Simulation summary

crystal; symmetry; theory; result
RbTlUBr6; P-31c; r²SCAN+U shifted to the HSE06 gap; "no(589 nm) 1.81; c-axis refractive index at 589 nm 1.76"
LiFeAs; P4/nmm; r2SCAN meta-GGA; "CIELAB lightness L* 73; CIELAB a* -1; b* value 5; CIELAB chroma C* 5"
ThPt2; I4/mmm; r2SCAN meta-GGA; "volume-normalized absorption cross section of a small nanosphere in water (400–700 nm) 9.2 μm²/μm³; volume-normalized absorption cross section of a small nanosphere in water (700–1350 nm) 5.6 μm²/μm³"
BiScO3; R3m; r2SCAN meta-GGA; "Bi 6s orbital occupancy per atom 1.7; occupied Bi 6s band centre relative to the VBM -8.11 eV; Bi 6p orbital occupancy per atom 1.4; occupied Bi 6p band centre relative to the VBM -3.01 eV; Sc 3d orbital occupancy per atom 1.2; occupied Sc 3d band centre relative to the VBM -2.54 eV"
La4AsTe2Se; P2/m; r²SCAN+rVV10; "mean net atomic charge of La from Bader analysis 1.54 e; mean net atomic charge of As from Bader analysis -1.87 e; mean net atomic charge of Te from Bader analysis -1.38 e; mean net atomic charge of Se from Bader analysis -1.54 e"
Mg9In4; I4/m; r2SCAN meta-GGA; "C11 70.9 GPa; C12 36.1 GPa; C13 29.0 GPa; C33 73.7 GPa; C44 21.8 GPa; C66 19.2 GPa"
La3InAl; Cmcm; r2SCAN meta-GGA; cell volume per atom 31.4 Å³/atom
Sr2Zn3In; Cm; r2SCAN meta-GGA; compression modulus 38 GPa
AuZn5; P-62m; r2SCAN meta-GGA; density of states at the Fermi level with spin-orbit coupling 0.15 per eV per atom
ScZr5; P-62m; r2SCAN meta-GGA; "optical dielectric constant (real part, 633 nm) -1.6; ε2 at 633 nm 27"
Hf6MnSb2; P-62m; r2SCAN meta-GGA; N(EF) 0.41 per eV per atom
Cu3Mn3S8; R-3m; r2SCAN meta-GGA; "Cu 3d partial density of states at the Fermi level per eV per Cu atom 0.29; Mn 3d partial density of states at the Fermi level per eV per Mn atom 0.32; S 3p partial density of states at the Fermi level per eV per S atom 0.31"
RhIrO4; Cmmm; r2SCAN meta-GGA; "imaginary part of the dielectric constant due to interband transitions at 0.5 eV 37; imaginary part of the dielectric constant due to interband transitions at 0.75 eV 17; imaginary part of the dielectric constant due to interband transitions at 1 eV 8.3; imaginary part of the dielectric constant due to interband transitions at 1.25 eV 6.5; imaginary part of the dielectric constant due to interband transitions at 1.5 eV 6.5; imaginary part of the dielectric constant due to interband transitions at 2 eV 4.7"
Ti2Cu3; P4/nmm; r2SCAN meta-GGA; "free-carrier plasma frequency 3.02 eV; root-mean-square Fermi velocity 4.00 ×10⁵ m/s; electrical resistivity times electron MFP 22.2 ×10⁻¹⁶ Ω m²; minimum plasma energy ħω_p 1.67 eV; ħω_p (max) 3.50 eV; best-axis ρλ 16.5 ×10⁻¹⁶ Ω m²"
Ca4HfTa3N8; R-3m; r2SCAN meta-GGA; "unscreened Drude ħω_p 4.69 eV; minimum principal-axis bare plasma energy ħω_p,min 3.79 eV; position of the lowest plasmon resonance 1.82 eV; optical transparency window width ΔE above the plasmon 0.00 eV; solar-weighted absorptance of an optically thick sample 53 %; visible light transmittance of a 10 nm film 73 %"
LaAuGa3; I-4m2; r2SCAN meta-GGA; "NN Ga–Ga separation 2.49 angstrom; distance between the nearest gold and gallium atoms 2.61 angstrom; distance between the nearest lanthanum and gallium atoms 3.31 angstrom"
Li2HgGa2I6; P-1; r²SCAN+rVV10; "energy above hull (E_hull) 53 meV atom⁻¹; cohesive energy Ec 2.45 eV atom⁻¹; ρ 4.78 g/cm3; spin-orbit-corrected formation energy per atom -0.737 eV atom⁻¹"
C17H11CoN3O4; Pc; r²SCAN+rVV10; net magnetization 0.08 Bohr magnetons per atom
Ca3GaSn3; C2/m; r2SCAN meta-GGA; (ρλ)_max (worst transport axis) 67.3 ×10⁻¹⁶ Ω m²
ZrNiIn5; P4/mmm; r2SCAN meta-GGA; "reflectivity (450 nm) 59 %; reflectivity (550 nm) 58 %; reflectivity (633 nm) 55 %; reflectivity (650 nm) 55 %"
Na2NpO2F4; C2/m; r²SCAN shifted to the HSE06 gap; "direct absorption edge (α = 1 μm⁻¹) 4.82 eV; calculated blueshift of the absorption onset from the bandgap 0.71 eV; direct absorption edge (α = 10 μm⁻¹) 6.39 eV; α_direct at λ = 589 nm 0.00 per μm; ideal solar conversion efficiency of a 0.5 micron thick PV cell without phonon-assisted absorption 0.0 %"
LiAsF6·3H2O; P63mc; r²SCAN+rVV10 shifted to the HSE06 gap; "direct absorption edge (α = 1 μm⁻¹) 6.53 eV; calculated blueshift of the absorption onset from the bandgap 0.27 eV; direct absorption edge (α = 10 μm⁻¹) 8.92 eV; α_direct at λ = 589 nm 0.00 per μm; ideal solar conversion efficiency of a 0.5 micron thick PV cell without phonon-assisted absorption 0.0 %"
Ho4Sb3; I-43d; r²SCAN+rVV10; "Ho 5d orbital occupancy per atom 2.2; centroid of the occupied Ho 5d PDOS (EF = 0) -2.47 eV; Sb 5s orbital occupancy per atom 1.5; centroid of the occupied Sb 5s PDOS (EF = 0) -9.96 eV; Sb 5p orbital occupancy per atom 3.7; centroid of the occupied Sb 5p PDOS (EF = 0) -3.19 eV"
Sr12Ga6Al; Im-3; r2SCAN meta-GGA; N(EF) 0.96 per eV per atom